DFT results

With r2SCAN meta-GGA, we obtain for K3SbSeS3 [R3c] an electronic permittivity of 3.87.

Calculations on Na2MgMnF6 [Pna21] with HSE06, on the structure from r2SCAN+U yield an electronic permittivity of 1.98.

Calculations on RaTiO3 [P4mm] with r2SCAN meta-GGA yield an electronic permittivity of 5.18, a lowest optical vibration at Γ of -141 cm⁻¹ and a highest vibration at Γ, with the longitudinal shift of 771 cm⁻¹.

With r2SCANh, we obtain for Pb3W2O9 [C2] an electronic permittivity of 5.07, a lowest optical vibration at Γ of 27 cm⁻¹ and a highest vibration at Γ, with the longitudinal shift of 942 cm⁻¹.